With harmonic transition-state theory on rev-vdW-DF2, we obtain for *HCOOH → *CHOH + *O on C<sub>2</sub>H<sub>5</sub>*-precovered Ru(10-15), 5.9 C<sub>2</sub>H<sub>5</sub>* nm⁻² (simulation cell of 1.35 nm² in the surface plane) (remark: this method missed its lab check on clean surfaces' barriers; the layer rearranges into a higher form than its reference, and a lower one may exist; the layer has a lower arrangement that the search missed; the search may have missed a lower arrangement of the layer) a log10 of the forward rate coefficient in s⁻¹ at 200 °C of 1.7, a log10 of the forward rate coefficient in s⁻¹ at 300 °C of 3.6 and a log10 of the forward rate coefficient in s⁻¹ at 400 °C of 4.9. Calculations on Cl loss from Al(CH<sub>3</sub>)<sub>3</sub>Cl* to give Al(CH<sub>3</sub>)<sub>3</sub>* and Cl* on the Al-terminated (110) facet of Al<sub>3</sub>Ta already carrying 8.6 C adatoms per nm² (simulation cell of 1.4 nm² in the surface plane) with harmonic transition-state theory on rev-vdW-DF2 (remark: this method missed its lab check on clean surfaces' barriers; the surface itself rearranges; the layer rearranges into a lower form than its reference; the layer has a lower arrangement that the search missed; counts from the reactant's rearranged layer; may include a further rebuilding of the surface) yield a log10 of the forward rate coefficient in s⁻¹ at 200 °C of 9.4, a log10 of the forward rate coefficient in s⁻¹ at 300 °C of 10.2 and a log10 of the forward rate coefficient in s⁻¹ at 400 °C of 10.8. With harmonic transition-state theory on r²SCAN+rVV10//rev-vdW-DF2, we obtain for the Pt(111) surface reaction CpH_ads → Cp_ads + H_ads (remark: the same calculation in rev-vdW-DF2 missed its lab check on barriers) a log10 of the forward rate coefficient in s⁻¹ at 200 °C of 6.7, a log10 of the forward rate coefficient in s⁻¹ at 300 °C of 7.9, a log10 of the forward rate coefficient in s⁻¹ at 400 °C of 8.8, a log10 of the reverse reaction rate per site in s⁻¹ at unit coverages and 300 °C of 4.0 and a base-10 logarithm of the reactive sticking coefficient at 300 °C of 0.0. Calculations on cleavage of hydrogen from surface-bound Ni(CH<sub>2</sub>CHCH<sub>2</sub>)<sub>2</sub>, with Ni(CH<sub>2</sub>CHCH<sub>2</sub>)(CH<sub>2</sub>CHCH) and H both staying adsorbed, on NiAl(100) terminated by aluminum with harmonic transition-state theory on optB88-vdW//rev-vdW-DF2 (remark: the same calculation in rev-vdW-DF2 missed its lab check on barriers) yield a log10 of the forward rate coefficient in s⁻¹ at 200 °C of 6.5, a log10 of the forward rate coefficient in s⁻¹ at 300 °C of 7.7, a log10 of the forward rate coefficient in s⁻¹ at 400 °C of 8.6, a log10 of the reverse reaction rate per site in s⁻¹ at unit coverages and 300 °C of -0.7 and a base-10 logarithm of the reactive sticking coefficient at 300 °C of 0.0. With harmonic transition-state theory on r²SCAN+rVV10//rev-vdW-DF2, we obtain for CF<sub>3</sub>C(O)O(a) → CF<sub>2</sub>C(O)O(a) + F(a) on the Ir(100) facet (remark: the same calculation in rev-vdW-DF2 missed its lab check on barriers) a log10 of the forward rate coefficient in s⁻¹ at 200 °C of -1.0, a log10 of the forward rate coefficient in s⁻¹ at 300 °C of 1.4, a log10 of the forward rate coefficient in s⁻¹ at 400 °C of 3.2 and a log10 of the reverse reaction rate per site in s⁻¹ at unit coverages and 300 °C of -0.7. Calculations on the reaction Co(tmeda)Cl2* → Co(CH3N(CH3)CH2CHN(CH3)CH3)Cl2* + H* on Si-terminated CoSi2(111) (tmeda: tetramethylethylenediamine) with harmonic transition-state theory on optB88-vdW//rev-vdW-DF2 (remark: the same calculation in rev-vdW-DF2 missed its lab check on barriers; the barrier may be far too high, as the path may not begin at the reactant's lowest pose; only an estimate, as no saddle converged) yield a log10 of the forward rate coefficient in s⁻¹ at 200 °C of 4.1, a log10 of the forward rate coefficient in s⁻¹ at 300 °C of 5.6, a log10 of the forward rate coefficient in s⁻¹ at 400 °C of 6.7 and a base-10 logarithm of the reactive sticking coefficient at 300 °C of 0.0. Calculations on the reaction Al(N(CH3)2)2(EtCp)* → Al(N(CH3)2)(EtCp)* + N(CH3)2* on Al-terminated Ni2Al3(10-11) with harmonic transition-state theory on optB88-vdW//rev-vdW-DF2 (remark: the same calculation in rev-vdW-DF2 missed its lab check on barriers; an adsorbate's ring lies on the surface, and has nearly left its metal; the barrier may be far too high, as the path may not begin at the reactant's lowest pose) yield a log10 of the forward rate coefficient in s⁻¹ at 200 °C of 5.0, a log10 of the forward rate coefficient in s⁻¹ at 300 °C of 6.5 and a log10 of the forward rate coefficient in s⁻¹ at 400 °C of 7.6. Calculations on the reaction Ru(acac)2* → Ru(acac)* + acac* on Al/Ru-terminated RuAl(110) (acac: acetylacetonate) with harmonic transition-state theory on r²SCAN+rVV10//rev-vdW-DF2 (remark: the same calculation in rev-vdW-DF2 missed its lab check on barriers; a much lower path may exist; DFT didn't follow the whole path; the slab's lower magnetic state isn't used) yield a log10 of the forward rate coefficient in s⁻¹ at 200 °C of -5.2, a log10 of the forward rate coefficient in s⁻¹ at 300 °C of -1.9, a log10 of the forward rate coefficient in s⁻¹ at 400 °C of 0.4 and a log10 of the reverse reaction rate per site in s⁻¹ at unit coverages and 300 °C of -3.7. With harmonic transition-state theory on r²SCAN+rVV10//rev-vdW-DF2, we obtain for the reaction (Cp)* → cyclo[CCHCHCHCH]* + H* on Si-terminated NiSi2(111) precovered with 7.8 O per nm² (simulation cell of 1.15 nm² in the surface plane) (remark: the same calculation in rev-vdW-DF2 missed its lab check on clean surfaces' barriers; the surface itself rearranges; the layer rearranges into a lower form than its reference; the layer has a lower arrangement that the search missed; counts from the reactant's rearranged layer; the search may have missed a lower arrangement of the layer; may include a further rebuilding of the surface; may be too fast, as any rise to the separated fragments isn't counted) a log10 of the forward rate coefficient in s⁻¹ at 200 °C of -3.6, a log10 of the forward rate coefficient in s⁻¹ at 300 °C of -0.6 and a log10 of the forward rate coefficient in s⁻¹ at 400 °C of 1.5. Calculations on the bond-breaking step MoO<sub>2</sub>I<sub>2</sub>* → MoOI<sub>2</sub>* + O* on boron-precovered molybdenum (321), 16.2 B nm⁻² (simulation cell of 1.11 nm² in the surface plane) with harmonic transition-state theory on rev-vdW-DF2 (remark: this method missed its lab check on clean surfaces' barriers; it may split as it lands; the saddle has no imaginary mode on a rigid slab; the surface itself rearranges; the search may have missed a lower arrangement of the layer; may be too fast, as any rise to the separated fragments isn't counted) yield a log10 of the forward rate coefficient in s⁻¹ at 200 °C of 2.7, a log10 of the forward rate coefficient in s⁻¹ at 300 °C of 4.4 and a log10 of the forward rate coefficient in s⁻¹ at 400 °C of 5.6. With harmonic transition-state theory on RPBE//rev-vdW-DF2, we obtain for the reaction Rh(CH<sub>2</sub>CHCH<sub>2</sub>)<sub>3</sub>* + O* → Rh(CH<sub>2</sub>CHCH<sub>2</sub>)<sub>2</sub>(CH<sub>2</sub>CHCH)* + OH* on the Rh(111) surface (remark: a lower path, on which other bonds change too, may exist; the barrier may be far too high, as the path may not begin at the reactant's lowest pose) a log10 of the forward reaction rate per site in s⁻¹ at unit coverages and 200 °C of 6.1, a log10 of the forward reaction rate per site in s⁻¹ at unit coverages and 300 °C of 7.4 and a log10 of the forward reaction rate per site in s⁻¹ at unit coverages and 400 °C of 8.3. Calculations on the elementary step SiCl<sub>3</sub>* → SiCl<sub>2</sub>* + Cl* on RuSi(110) (CsCl structure, Ru/Si termination) precovered with 14.4 Si nm⁻² (simulation cell of 0.97 nm² in the surface plane) with harmonic transition-state theory on r²SCAN+rVV10//rev-vdW-DF2 (remark: the same calculation in rev-vdW-DF2 missed its lab check on clean surfaces' barriers) yield a log10 of the forward rate coefficient in s⁻¹ at 200 °C of 5.5, a log10 of the forward rate coefficient in s⁻¹ at 300 °C of 6.7 and a log10 of the forward rate coefficient in s⁻¹ at 400 °C of 7.6. Calculations on the reaction Ti(CH3)2Cp2* → Ti(CH3)Cp2* + CH3* on Si-terminated C54-TiSi2(111) precovered with 13.2 H per nm² (simulation cell of 1.82 nm² in the surface plane) with harmonic transition-state theory on r²SCAN+rVV10//rev-vdW-DF2 (remark: the same calculation in rev-vdW-DF2 missed its lab check on clean surfaces' barriers; the surface itself rearranges; the layer rearranges into a lower form than its reference; the layer has a lower arrangement that the search missed; counts from the reactant's rearranged layer; the top may be too high, as its layer is in a higher form than the reactant's; the search may have missed a lower arrangement of the layer; may include a further rebuilding of the surface; only an estimate, as no saddle converged; may be too fast, as any rise to the separated fragments isn't counted) yield a log10 of the forward rate coefficient in s⁻¹ at 200 °C of 1.6, a log10 of the forward rate coefficient in s⁻¹ at 300 °C of 3.4 and a log10 of the forward rate coefficient in s⁻¹ at 400 °C of 4.6. Calculations on the reaction AlH(MeCp)* → AlH* + (MeCp)* on Al-terminated D023-ZrAl3(110) with harmonic transition-state theory on RPBE//rev-vdW-DF2 yield a log10 of the forward rate coefficient in s⁻¹ at 200 °C of 7.7, a log10 of the forward rate coefficient in s⁻¹ at 300 °C of 8.6, a log10 of the forward rate coefficient in s⁻¹ at 400 °C of 9.3 and a log10 of the reverse reaction rate per site in s⁻¹ at unit coverages and 300 °C of 9.3. With harmonic transition-state theory on optB88-vdW//rev-vdW-DF2, we obtain for the reaction Cu(cyclo[CCHCHCHCH])* → Cu* + cyclo[CCHCHCHCH]* on Al/Cu-terminated θ-CuAl2(101) (remark: the same calculation in rev-vdW-DF2 missed its lab check on barriers) a log10 of the forward rate coefficient in s⁻¹ at 200 °C of 7.2, a log10 of the forward rate coefficient in s⁻¹ at 300 °C of 8.2, a log10 of the forward rate coefficient in s⁻¹ at 400 °C of 8.9 and a log10 of the reverse reaction rate per site in s⁻¹ at unit coverages and 300 °C of 6.7. Calculations on the reaction Ti(CH3)Cl3* → Ti(CH2)Cl3* + H* on Al-terminated γ-TiAl(110) precovered with 8.8 Cl per nm² (1.37 nm² cell) with harmonic transition-state theory on r²SCAN+rVV10//rev-vdW-DF2 (remark: the same calculation in rev-vdW-DF2 missed its lab check on clean surfaces' barriers; the surface itself rearranges; the layer rearranges into a lower form than its reference; an adsorbed state may be short-lived; the layer has a lower arrangement that the search missed; counts from the reactant's rearranged layer; the search may have missed a lower arrangement of the layer; may include a further rebuilding of the surface; the layer is metastable; the slab's lower magnetic state isn't used; may be too fast, as any rise to the separated fragments isn't counted) yield a log10 of the forward rate coefficient in s⁻¹ at 200 °C of -0.1, a log10 of the forward rate coefficient in s⁻¹ at 300 °C of 2.0 and a log10 of the forward rate coefficient in s⁻¹ at 400 °C of 3.5. With harmonic transition-state theory on optB88-vdW//rev-vdW-DF2, we obtain for the reaction Al(acac)I* → Al(acac)* + I* on Al/Cu-terminated η2-CuAl(001) (axes b < c < a) (acac: acetylacetonate) (remark: the same calculation in rev-vdW-DF2 missed its lab check on barriers) a log10 of the forward rate coefficient in s⁻¹ at 200 °C of 8.0, a log10 of the forward rate coefficient in s⁻¹ at 300 °C of 8.8, a log10 of the forward rate coefficient in s⁻¹ at 400 °C of 9.3 and a log10 of the reverse reaction rate per site in s⁻¹ at unit coverages and 300 °C of 11.4. With harmonic transition-state theory on RPBE//rev-vdW-DF2, we obtain for the decomposition of surface-bound IrCl(CO)<sub>3</sub> to surface-bound Ir(CO)<sub>3</sub> and Cl on Si-terminated IrSi(011) (b < a < c) bearing an Ir precoverage of 19.1 per nm² (simulation cell of 1.57 nm² in the surface plane) (remark: an adsorbed state may be short-lived; it may split as it lands; may be too fast, as any rise to the separated fragments isn't counted) a log10 of the forward rate coefficient in s⁻¹ at 200 °C of 7.1, a log10 of the forward rate coefficient in s⁻¹ at 300 °C of 7.9 and a log10 of the forward rate coefficient in s⁻¹ at 400 °C of 8.5. Calculations on the surface reaction NbF<sub>5</sub>(a) → NbF<sub>4</sub>(a) + F(a) on the Si termination of NbSi<sub>2</sub>(10-12) in the presence of 13.7 preadsorbed Si atoms per nm² (simulation cell of 1.53 nm² in the surface plane) with harmonic transition-state theory on r²SCAN+rVV10//rev-vdW-DF2 (remark: the same calculation in rev-vdW-DF2 missed its lab check on clean surfaces' barriers; a ligand has nearly left the adsorbed molecule; the layer has a lower arrangement that the search missed; may be too fast, as any rise to the separated fragments isn't counted) yield a log10 of the forward rate coefficient in s⁻¹ at 200 °C of 12.1, a log10 of the forward rate coefficient in s⁻¹ at 300 °C of 12.2 and a log10 of the forward rate coefficient in s⁻¹ at 400 °C of 12.2. With harmonic transition-state theory on optB88-vdW//rev-vdW-DF2, we obtain for SiHCl<sub>3</sub>(ads) → SiCl<sub>3</sub>(ads) + H(ads) on MoSi<sub>2</sub>(112) (tetragonal, Si termination, Cl precoverage 8.1 nm⁻²) (simulation cell of 1.24 nm² in the surface plane) (remark: the same calculation in rev-vdW-DF2 missed its lab check on clean surfaces' barriers; the surface itself rearranges; the layer has a lower arrangement that the search missed; the layer rearranges into a higher form than its reference, and a lower one may exist; may include a further rebuilding of the surface; may be too fast, as any rise to the separated fragments isn't counted) a log10 of the forward rate coefficient in s⁻¹ at 200 °C of -13.8, a log10 of the forward rate coefficient in s⁻¹ at 300 °C of -9.3 and a log10 of the forward rate coefficient in s⁻¹ at 400 °C of -6.1. With harmonic transition-state theory on RPBE//rev-vdW-DF2, we obtain for the reaction SiHCl3* → SiHCl2* + Cl* on Si-terminated TaSi2(10-12) precovered with 11.8 Si per nm² (1.53 nm² cell) (remark: the reactant is unbound in this method, so this means little) a log10 of the forward rate coefficient in s⁻¹ at 200 °C of 1.7, a log10 of the forward rate coefficient in s⁻¹ at 300 °C of 3.6 and a log10 of the forward rate coefficient in s⁻¹ at 400 °C of 4.8. Calculations on ScBr<sub>3</sub>* → ScBr<sub>2</sub>* + Br* on the Sc/Si-terminated ScSi(010) surface (lattice constants c < a < b) with harmonic transition-state theory on rev-vdW-DF2 (remark: this method missed its lab check on barriers) yield a log10 of the forward rate coefficient in s⁻¹ at 200 °C of 5.4, a log10 of the forward rate coefficient in s⁻¹ at 300 °C of 6.7, a log10 of the forward rate coefficient in s⁻¹ at 400 °C of 7.6, a log10 of the reverse reaction rate per site in s⁻¹ at unit coverages and 300 °C of 11.0 and a base-10 logarithm of the reactive sticking coefficient at 300 °C of 0.0. Calculations on the surface reaction C<sub>2</sub>H<sub>2</sub>(ads) → 2 CH(ads) on the Si-terminated (210) face of HfSi (lattice parameters b < c < a) with harmonic transition-state theory on RPBE//rev-vdW-DF2 yield a log10 of the forward rate coefficient in s⁻¹ at 200 °C of 0.6, a log10 of the forward rate coefficient in s⁻¹ at 300 °C of 2.9, a log10 of the forward rate coefficient in s⁻¹ at 400 °C of 4.5, a log10 of the reverse reaction rate per site in s⁻¹ at unit coverages and 300 °C of 1.6 and a base-10 logarithm of the reactive sticking coefficient at 300 °C of -0.7. With harmonic transition-state theory on RPBE//rev-vdW-DF2, we obtain for the dissociation CH<sub>3</sub>* → CH<sub>2</sub>* + H* on the mixed Al/Ir-terminated IrAl(110) surface precovered with 7.8 CH<sub>3</sub> per nm² (simulation cell of 1.02 nm² in the surface plane) a log10 of the forward rate coefficient in s⁻¹ at 200 °C of 7.1, a log10 of the forward rate coefficient in s⁻¹ at 300 °C of 8.2, a log10 of the forward rate coefficient in s⁻¹ at 400 °C of 8.9 and a log10 of the reverse reaction rate per site in s⁻¹ at unit coverages and 300 °C of 5.1.